ordered In₀.₄Al₀.₆P (space group R3̄m, rhombohedral) | MACE-MPA-0 (machine-learned potential) | Hill shear modulus 46.50 GPa | VRH-averaged elastic modulus E 120.6 GPa | elastic stiffness constant C11 160.8 GPa | elastic stiffness constant C12 64.94 GPa | elastic stiffness constant C13 71.54 GPa | elastic stiffness constant C33 154.0 GPa
K2SrCdBiSb (space group I212121) | DFT (r2SCAN) (remark: without LO-TO splitting) | top zone-centre optical mode 160 cm⁻¹
ordered In₀.₇₅Al₀.₂₅As (space group P3m1, trigonal) | r2SCAN+rVV10 | theoretical minimum direct band gap 0.521 eV
SiS (space group Cmc21), +3% biaxial strain in the (010) plane | r2SCAN+D3(BJ) (remark: without LO-TO splitting) | top zone-centre optical mode 573 cm⁻¹
Hf4RhZn (space group P4/mmm), +3% biaxial strain in the (001) plane | DFT (r2SCAN) | ε⊥ (normal to the (001) plane) -3.295 %
YZrSnC (space group P-6m2) | hybrid DFT (HSE06) | D(E) averaged from about 0.2 eV below to about 0.2 eV above EF 0.278 states/eV per atom
Ba₄PBiO (space group I4mm, tetragonal), +2.25% shear strain between [100] and [001] | PBEsol+D3(BJ) | theoretical minimum direct band gap 0.506 eV
VNbIn₂O₈ (space group P2, monoclinic) | HSE06+BSE | lowest direct exciton binding energy 0.873 eV | optical gap (lowest bright exciton) 2.959 eV | index of refraction n at a wavelength of 589 nm accounting for electron-hole attraction 2.432
CdTi₄C₂P (space group P6̄m2, hexagonal), on the lattice of Ti4InC2P | DFT-PBEsol | D(E) averaged from about 0.2 eV below to about 0.2 eV above EF 0.631 states/eV per atom
HgZnPt₂Hf₂ (space group C2/m, monoclinic), +1.6% biaxial strain in the (001) plane | hybrid DFT (HSE06) | D(E) averaged from about 0.2 eV below to about 0.2 eV above EF 0.239 states/eV per atom | E_strained − E_unstrained 7.219 meV atom⁻¹ | mean in-plane normal stress in the tension-positive convention 3.837 GPa
WCr₃Sb₈ (space group P422, tetragonal), -3.6% biaxial strain in the (110) plane | DFT (r2SCAN) | cell volume per atom 21 Å³/atom
AlGa₄N₂As₃ (space group R3m, rhombohedral) | hybrid DFT (HSE06) | ΔEf -0.2 eV per atom